First-principles data

At the r2SCAN meta-GGA level, H7 Rb3 Si1 in P4/mbm shows an orientationally averaged effective hole mass (harmonic average) of 1.108 m0.
According to DFT-LDA, Au1 Ba2 Br1 O2 in R-3m (remark: doubtful) has an orientationally averaged effective hole mass (harmonic average) of 4.177 m0.
At the r2SCAN meta-GGA level, Ca2 La1 O6 P1 in P2_1/c shows an orientationally averaged effective hole mass (harmonic average) of 2.152 m0.
At the DFT-LDA level, RbTaBr6 in R-3m (remark: doubtful: the result may owe much to the strain of another method's geometry) shows an orientationally averaged effective hole mass (harmonic average) of 1.805 m0.
According to r2SCAN meta-GGA, Rb1 Sb1 Sr1 in P6_3/mmc has an orientationally averaged effective hole mass (harmonic average) of 0.192 m0, a Voigt–Reuss–Hill shear modulus of 18.00 GPa, an isotropic Young's modulus in the Voigt–Reuss–Hill (VRH) scheme of 43.77 GPa, a c11 of 52.19 GPa and a c12 of 18.89 GPa.
According to DFT (PBEsol), Ga3B2As4Sb in Cm has an orientationally averaged effective hole mass (harmonic average) of 0.145 m0.
At the DFT (PBEsol) level, Cd2 Mg1 O5 Zn2 in Cm shows an orientationally averaged effective hole mass (harmonic average) of 0.310 m0.
At the r2SCAN meta-GGA level, NaLaZr2O6 in Pmn21 (remark: doubtful) shows an orientationally averaged effective hole mass (harmonic average) of 2.466 m0.
According to r2SCAN meta-GGA, Be2 S5 Zn3 in R3m has an orientationally averaged effective hole mass (harmonic average) of 0.521 m0.
At the r2SCAN meta-GGA level, Ag3 N1 O3 Se1 in R3c (+1.5% uniaxial strain along [1-100], other dimensions held) (remark: doubtful) shows an orientationally averaged effective hole mass (harmonic average) of 1.510 m0.
At the DFT (PBEsol) level, Ag2 Al1 Ga1 Te4 in Pc shows an orientationally averaged effective hole mass (harmonic average) of 0.152 m0.
At the r2SCAN meta-GGA level, Cl4 K2 Rb1 Tl1 in P2/m (remark: doubtful) shows an orientationally averaged effective hole mass (harmonic average) of 1.828 m0.
At the AM05 level, ScAgSe2 in P-3m1 (+2.25% biaxial strain in the (10-10) plane, other dimensions held) shows an orientationally averaged effective hole mass (harmonic average) of 0.271 m0, an E_strained − E_unstrained of 10.54 meV atom⁻¹ and a mean in-plane stress σ_∥ (positive = tensile) of 3.244 GPa.
According to rev-vdW-DF2, Mo2 S7 Te1 W2 in P3m1 (+1.6% uniaxial strain along [11-20]) (remark: doubtful: the gap is so narrow that the bands may be inverted) has an orientationally averaged effective hole mass (harmonic average) of 1.122 m0.
At the HSE06+D3 level, C4 F6 in R-3m (at 4.5 GPa) (remark: doubtful) shows an orientationally averaged effective hole mass (harmonic average) of 4.852 m0.
At the SCAN+rVV10 level, K1 S2 Sc1 Se2 Si1 in P2_1 shows an orientationally averaged effective hole mass (harmonic average) of 1.322 m0.
At the r2SCAN meta-GGA level, β-cristobalite silica in I-42d (+2.4% biaxial strain in the (100) plane, other dimensions held) (remark: doubtful: two programs disagree under PBEsol) shows an orientationally averaged effective hole mass (harmonic average) of 2.774 m0.
At the DFT (PBEsol) level, Ga1 N2 Sc1 in P3m1 shows an orientationally averaged effective hole mass (harmonic average) of 2.376 m0.
At the r²SCAN+D3(BJ) level, B2 O9 S2 in C2 shows an orientationally averaged effective hole mass (harmonic average) of 2.574 m0.
At the r2SCAN meta-GGA level, Ga2 Mg1 S1 Se3 in P1 shows an orientationally averaged effective hole mass (harmonic average) of 0.625 m0.
At the revTPSS level, Sr2SiO4 (strontium orthosilicate) in I4/mmm shows an orientationally averaged effective hole mass (harmonic average) of 1.144 m0.
At the DFT-LDA level, O1 Si1 Y1 in R-3m shows an orientationally averaged effective hole mass (harmonic average) of 0.714 m0 and a median ħω of optical transitions of 3.491 eV.
According to DFT-LDA, SrBi2O4 in C2/m (remark: doubtful) has an orientationally averaged effective hole mass (harmonic average) of 2.034 m0.
At the r2SCAN meta-GGA level, Cu2 K1 Rb3 Sb2 in Pm (-3.6% uniaxial strain along [100]) (remark: doubtful) shows an orientationally averaged effective hole mass (harmonic average) of 1.948 m0.
At the r²SCAN+D3(BJ) level, CuS2C2O6H6 in P-1 (remark: doubtful) shows an orientationally averaged effective hole mass (harmonic average) of 3.880 m0.
According to r²SCAN+D4, Al7 As2 P1 Sb4 in R3m (at 6 GPa) has an orientationally averaged effective hole mass (harmonic average) of 0.308 m0.
According to r²SCAN+D3(BJ), HfTiSnS6 in R-3 (R-3 order with 100% unlike pairs) has an orientationally averaged effective hole mass (harmonic average) of 0.763 m0 and a configurational energy (R3 ordering taken as zero) of 0.140 meV atom⁻¹.
At the DFT-LDA level, C1 Cl3 F3 Ge1 in C2/m shows an orientationally averaged effective hole mass (harmonic average) of 2.964 m0.
According to DFT (PBEsol), Ag2SiO3 (silver metasilicate) in P2_12_12_1 (-1.6% uniaxial strain along [010]) has an orientationally averaged effective hole mass (harmonic average) of 1.635 m0, an E_strained − E_unstrained of 0.437 meV atom⁻¹ and a tension-positive uniaxial stress of -0.538 GPa.
At the r2SCAN meta-GGA level, Ca1 La2 Mg1 O5 in Immm shows an orientationally averaged effective hole mass (harmonic average) of 1.376 m0.
At the optB88-vdW level, Br1 I3 Ta1 in C2/m (remark: doubtful) shows an orientationally averaged effective hole mass (harmonic average) of 0.745 m0.
At the DFT (PBEsol) level, O5 Sn1 W1 in C2 (+3% uniaxial strain along [010], other dimensions held) (remark: doubtful) shows an orientationally averaged effective hole mass (harmonic average) of 3.126 m0.